Calculated properties

Within HISS, interstitial hydrogen in amorphous indium tin zinc oxide (In:Sn:Zn = 3:1:2) (remark: a learned potential made the glass; not checked against measurements; leaves out levels buried in the valence band; some of its traps are shallow in r2SCAN, and may ionise in a larger cell) is found to have a standard deviation over sites of the occupied Kohn-Sham defect level, charge -1, hydroxyl beside two trapped electrons of 0.39 eV. oxygen vacancy in amorphous Ga–Sn–Zn–O (Ga:Sn:Zn = 1:2:4) was studied in r2SCAN (remark: a learned potential made the glass; probably too shallow; leaves out levels buried in the valence band; some of its traps are shallow in r2SCAN, and may ionise in a larger cell), where its standard deviation over sites of the occupied Kohn-Sham defect level, charge 0 equals 0.26 eV. Within r2SCAN, interstitial hydrogen in amorphous indium tin zinc oxide (In:Sn:Zn = 1:1:1) (remark: a learned potential made the glass; not checked against measurements; leaves out levels buried in the valence band; some of its traps are shallow in r2SCAN, and may ionise in a larger cell) is found to have a standard deviation over sites of the occupied Kohn-Sham defect level, charge -1, hydroxyl beside two trapped electrons of 0.31 eV.